Calculated properties

substitutional Zr_Hf defect at the (100) 180° domain wall of Pca2_1 Hf0.5Zr0.5O2 (with the tetragonal pattern kept and the polar layers in register, cations ordered in planes that alternate along c, charge 0, defect at (0, 0, 0) of the non-polar parent's cell, one defect per 51 Å² of wall, wall moving with oxygen staying in its cation tetrahedron) was studied in HSE06 on r2SCAN+rVV10 geometries (remark: not checked against measurements; the fixed cell favours places midway through a step; depends on the cell's width), where its domain-wall step barrier through the defect, easier direction equals 0.253 eV, its E_b (wall step through the defect, harder direction) equals 0.253 eV, its overall activation energy for the domain wall to cross the defect, easier direction equals 0.302 eV and its overall energy barrier for the domain wall to pass the defect, harder direction equals 0.305 eV.

Within PBEsol on r2SCAN+rVV10 geometries, an aluminum vacancy located in the (10-10) 180° domain wall of wurtzite-structure AlN (the zigzag inversion boundary IDB*, charge -3, one defect per 185 Å² of wall, wall moving held flat) (remark: not checked against measurements; uncorrected for its images' field, which can attract the wall) is found to have a domain-wall step barrier through the defect, easier direction of 3.766 eV, an E_b (wall step through the defect, harder direction) of 4.754 eV, an overall activation energy for the domain wall to cross the defect, easier direction of 6.279 eV and an overall energy barrier for the domain wall to pass the defect, harder direction of 6.280 eV.